Calculated properties

Formula  Symmetry  Case  Theory  Remark  Result
gaseous GeHMeCl  -  name: chlorohydrido(methyl)germanium  binary-encounter-Bethe (BEB) theory on Hartree-Fock orbitals with an ωB97M-V threshold  this method missed its lab check  maximum of the total ionization cross section σ_ion(E) for electron collisions 9.96 Å²
MgZnO2 (Pmc21) with H on 6.25% of the O sites (2.6×10²¹ cm⁻³)  -  ordered alloy, periodic array of neutral dopants, site beside 2 Mg and 2 Zn, at the undoped r2SCAN lattice, site symmetry m, no spin-orbit coupling  LAK on r²SCAN geometries  not checked against measurements; another form is close in energy, and other methods may prefer it  change in VBM energy due to doping, with the host atom cores as reference -0.144 eV; VBM spectral weight 80 %; fraction of the valence band edge state on hydrogen 0.0 %; conduction-band shift ΔEc relative to the undoped crystal, aligned at the host cores 0.381 eV; Bloch spectral weight of the CB edge 91 %; H contribution to the conduction band minimum 5.5 %
(101)-oriented alpha-cristobalite SiO₂ with 4.9 Q3 Si-OH surface sites per nm²  -  band of the skeletal bend at C bonded to three C and O (mixed with the skeletal bend at Hf bonded to two Cl and three O; rock of CH3 bonded to C; one mode per cell) at the reacting site after the step O-HfCl3* + tBuOH → O-HfCl2(OtBu)* + HCl (earlier: HfCl4 binds at O-H and loses Cl as HCl), 1.6 nm² cell  r²SCAN+rVV10  such values missed their lab check in r2SCAN+rVV10; the product may have lower forms  harmonic frequency 481 cm⁻¹; harmonic band position after H → D exchange 437 cm⁻¹
hydroxylated m-ZrO₂(1̄11) at a bridging OH coverage of 4.5 nm⁻²  -  surface O atom (bonded to 3 Zr, and to Si of the adsorbate; 1.0 Å below the adsorbate-free surface's top heavy atom) beside intact adsorbed trisilylamine, coverage 0.75 per nm²  r²SCAN ΔSCF on r²SCAN+rVV10 geometries  its lab check passed, but had no case like this  EB(O 1s) (adsorbate-free surface E_vac = 0, calibrated to one experimental line) 534.95 eV; O 1s core-level shift with respect to the substrate line 0.29 eV; ΔBE_initial(O 1s) vs. substrate peak 0.06 eV; O 1s core-level shift from the substrate line (final-state part only) 0.23 eV
cubic yttrium(III) oxide  -  Ge on the Y site, charge 0, spin 1/2, on the Y site with 6 O at a mean 2.28 Å, about C3 symmetry, nucleus: Y with 6 O at 2.27 to 2.32 Å, 5.45 Å from the atom with the most spin, mean of 3 alike  DD-PBE0 on HSE06 geometries  this charge is never the stable one  net spin within the atom's Voronoi cell 0.000 electrons
m-hafnium dioxide  -  Si-N pair (Si(Hf)–Nᵢ), charge +2, spin 1/2, about C1 symmetry, nucleus: O with 3 Hf at 2.05 to 2.13 Å, 2.51 Å from the atom with the most spin  DD-PBE0 on HSE06 geometries  the sign means little, as η is near 1  e²qQ/h for ¹⁷O 0.48 MHz
4H-SiC  P63mc  Ga on Si's site, on the hexagonal site of Si, net spin 1 μB at charge 0 and 0 μB at charge -1  hybrid DFT (HSE06)  from an extrapolated curve; such values missed their lab check  relaxation energy in charge state 0, from the equilibrium geometry of charge state -1 0.18 eV; Huang–Rhys factor in charge state 0, starting from the geometry of charge state -1 2.9
vapor-phase protonolysis of Ta(N(CH₃)₂)5 with H₂O₂, yielding Ta(N(CH₃)₂)4(OOH) + HN(CH₃)₂  -  -  ωB97X-D3(BJ)  -  reacting Ta-N bond length in reactant 1 2.02 Å; Mayer bond order of the reacting Ta-N bond in the first reactant 1.10; Hirshfeld charge of Ta in the first reactant 0.73 e; second reactant's reacting H–O bond length 0.97 Å; second-reactant Mayer bond order for the H–O bond that undergoes reaction 0.98
bare (11̄02)-oriented α-Al₂O₃ surface  -  etch step *OH + *OH → *O + H2O(g) (H2O forming from OH and a neighbouring OH; once the site has reacted with 2 HCl), 1.22 nm² cell  transition-state theory on rev-vdW-DF2//r²SCAN+rVV10  not checked against measurements; the initial surface may have a lower form; the products lie above the transition state  common logarithm of the barrier-crossing rate coefficient in s⁻¹ at 25 °C -9.2; common logarithm of the barrier-crossing rate coefficient in s⁻¹ at 250 °C 0.6; common logarithm of the barrier-crossing rate coefficient in s⁻¹ at 600 °C 5.8
diamond cubic Si  Fd-3m  Ge on Si's site next to Pt on Si's site, net spin 0 μB at charge +2 and 1 μB at charge +1  DD-r²SCAN  the pair isn't bound at some charges; such values missed their lab check  vertical optical emission energy, conduction band to defect, charge +2 before capture 0.97 eV; vertical photoionization energy for hole emission from charge state +2 0.18 eV
SiO₂/Si(001) system with nitrogen incorporation  -  O atom (bonded to 2 Si at 1.59 to 1.60 Å with an angle of 168°; 4.0 Å from the defect's centre; 2.9 Å into the amorphous SiO2 from the interface) at a Si dangling bond (backed by three Si, a model of the Pb1 centre) with added F (charge 0; at the interface) in a stack  HSE06 ΔSCF  atoms' shifts narrowly missed their lab check; one small model of the interface  defect-induced shift in the O 1s binding energy of the same atom -0.08 eV
oxidative addition of CH₃CH₂I at the Ir centre of Ir(Me-amd)(CO) in the gas phase to yield Ir(Me-amd)(C₂H₅)I(CO)  -  Me-amd: N,N'-dimethylacetamidinate  transition-state theory with Eckart tunneling on ωB97M-V//ωB97X-D3(BJ)  this method missed its lab check on rates; overstated, as the saddle lies below the reactants; may be far slower at low pressure; backside and radical paths weren't searched  log₁₀ reaction probability per collision (100 °C, high-pressure limit) -0.3; log₁₀ reaction probability per collision (200 °C, high-pressure limit) -1.4; log₁₀ reaction probability per collision (300 °C, high-pressure limit) -2.3; log₁₀ reaction probability per collision (400 °C, high-pressure limit) -2.9
cubic calcium difluoride  -  O-vacancy pair (O(F)–V(F)), in its lowest form at each charge  hybrid DFT (HSE06)  not checked against measurements  acceptor ionization energy (0/1-) 8.23 eV; pressure derivative of the (0/-1) level position above the valence-band maximum 32 meV/GPa; pressure coefficient of the depth of the (0/-1) charge transition level below the conduction band edge 44 meV/GPa
clean W(110) surface  -  one impact of a neutral 50 eV Ar atom, incident at 30° from the normal, on a line that passes 0.55 Å from W at the top and 0.63 Å from W 2.1 Å below the top, slab at 0 K, at the moment of the greatest force on the projectile  r²SCAN molecular dynamics  one trajectory, not a mean  net force on the projectile 128.3 eV/Å; projectile–nearest W distance 1.38 Å; depth of the projectile relative to the highest host atom (positive below, negative above) -1.23 Å; kinetic energy of the projectile 11.46 eV
cubic iridium  Fm3̄m  (111) cleavage through a layer of substitutional Cu on Ir sites, 3.91 Cu per nm² or 1 per 4 primitive cells of the plane, neutral cell, cut between atomic planes 2.22 Å apart  r²SCAN+rVV10 on r²SCAN geometries  not checked against measurements  change in unrelaxed cleavage energy per Cu atom with respect to the pristine crystal -0.22 eV; σ_max of the rigid traction–separation curve (estimated at the r²SCAN peak position) 42.5 GPa; peak traction change Δσ_max/σ_max,0 relative to the pure crystal (estimated at the r²SCAN peak opening) -5.7 %
one Mg atom on a free-standing 1H-MoSe₂ sheet with a MoSe3 vacancy complex cut from the top side, three Se neighbours of the missing Mo being absent  -  where it lands from below  r²SCAN+rVV10  -  q_Bader(Mg) 1.58 e; μ_Mg (Hirshfeld) 0.00 μ_B; net spin moment 0.0 μ_B; d_min(Mg–Se) 2.51 Å; d_min(Mg–Mo) 2.92 Å